Simulation summary

single oxygen adatom on the bare NiSi(010) surface indexed in the Pnma setting with b as the smallest lattice parameter; transition-state theory on RPBE with r²SCAN+rVV10's prefactor (remark: the same calculation in r2SCAN+rVV10 missed its lab check on barriers; probably depends on the cell's size; the thin slab distorts; the surface is metastable, as it has a lower form); hopping rate per path in the second easiest direction at 25 °C 3.4e-30 s⁻¹; hopping rate per path in the second easiest direction at 100 °C 1.1e-21 s⁻¹; hopping rate per path in the second easiest direction at 250 °C 5.5e-12 s⁻¹; hopping rate per path in the second easiest direction at 400 °C 1.3e-06 s⁻¹
Zr₁ on the siloxane-bridged α-quartz SiO$_2$(0001) surface; transition-state theory on r²SCAN+rVV10 (remark: this method missed its lab check on barriers; the search for paths was incomplete; only a scale, as the barrier is under 3 kT); hopping rate per path in the second easiest direction at 400 °C 2.1e+11 s⁻¹
Ag₁ on bare wurtzite ZnO(10$\bar{1}$0); transition-state theory on PBEsol with r²SCAN+rVV10's prefactor (remark: the same calculation in r2SCAN+rVV10 missed its lab check on barriers); hopping rate per path in the second easiest direction at 25 °C 3e+06 s⁻¹; hopping rate per path in the second easiest direction at 100 °C 4.2e+07 s⁻¹; hopping rate per path in the second easiest direction at 250 °C 8.5e+08 s⁻¹; hopping rate per path in the second easiest direction at 400 °C 4.5e+09 s⁻¹
As adatom on bare GaAs(110); transition-state theory on r²SCAN+rVV10 (remark: this method missed its lab check on barriers; the search for paths was incomplete; a lower route may have been missed); hopping rate per path in the second easiest direction at 25 °C 1.4e-07 s⁻¹; hopping rate per path in the second easiest direction at 100 °C 0.0011 s⁻¹; hopping rate per path in the second easiest direction at 250 °C 34 s⁻¹; hopping rate per path in the second easiest direction at 400 °C 10000 s⁻¹
Sn adatom on bare InAs(110); transition-state theory on PBEsol with r²SCAN+rVV10's prefactor (remark: the same calculation in r2SCAN+rVV10 missed its lab check on barriers; the adatom is metastable, as it's lower once it enters or rearranges the surface); hopping rate per path in the second easiest direction at 25 °C 0.00065 s⁻¹; hopping rate per path in the second easiest direction at 100 °C 0.79 s⁻¹; hopping rate per path in the second easiest direction at 250 °C 2600 s⁻¹; hopping rate per path in the second easiest direction at 400 °C 240000 s⁻¹
a single Ti adatom on Cu(110) under 3% of biaxial tension; transition-state theory on r²SCAN+rVV10 (remark: not checked against measurements; the adatom is metastable, as it's lower once it enters or rearranges the surface); hopping rate per path in the second easiest direction at 25 °C 2.7e-12 s⁻¹; hopping rate per path in the second easiest direction at 100 °C 1.9e-07 s⁻¹; hopping rate per path in the second easiest direction at 250 °C 0.061 s⁻¹; hopping rate per path in the second easiest direction at 400 °C 69 s⁻¹
a single Zr adatom on bare RuAl(110); transition-state theory on RPBE with rev-vdW-DF2's prefactor (remark: the same calculation in r2SCAN+rVV10 missed its lab check on barriers); hopping rate per path in the second easiest direction at 25 °C 3.6e-07 s⁻¹; hopping rate per path in the second easiest direction at 100 °C 0.0024 s⁻¹; hopping rate per path in the second easiest direction at 250 °C 53 s⁻¹; hopping rate per path in the second easiest direction at 400 °C 14000 s⁻¹
isolated In adatom on Al(110); transition-state theory on PBEsol with r²SCAN+rVV10's prefactor (remark: the same calculation in r2SCAN+rVV10 missed its lab check on barriers); hopping rate per path in the second easiest direction at 25 °C 1.4 s⁻¹; hopping rate per path in the second easiest direction at 100 °C 370 s⁻¹; hopping rate per path in the second easiest direction at 250 °C 220000 s⁻¹; hopping rate per path in the second easiest direction at 400 °C 7.6e+06 s⁻¹
a single Mg adatom on W(100); transition-state theory on RPBE with r²SCAN+rVV10's prefactor (remark: the same calculation in r2SCAN+rVV10 missed its lab check on barriers); hopping rate per path in the second easiest direction at 25 °C 370 s⁻¹; hopping rate per path in the second easiest direction at 100 °C 43000 s⁻¹; hopping rate per path in the second easiest direction at 250 °C 9.9e+06 s⁻¹; hopping rate per path in the second easiest direction at 400 °C 2e+08 s⁻¹
isolated Bi atom on 2×1-reconstructed Si(100) with each dimer atom capped by one Cl; transition-state theory on r²SCAN+rVV10 (remark: this method missed its lab check on barriers; the adatom is metastable, as it's lower once it enters or rearranges the surface; the prefactor is assumed, and may be tenfold off; only a scale, as the barrier is under 3 kT); hopping rate per path in the second easiest direction at 25 °C 5.1e+10 s⁻¹; hopping rate per path in the second easiest direction at 100 °C 7.6e+10 s⁻¹; hopping rate per path in the second easiest direction at 250 °C 1.2e+11 s⁻¹; hopping rate per path in the second easiest direction at 400 °C 1.5e+11 s⁻¹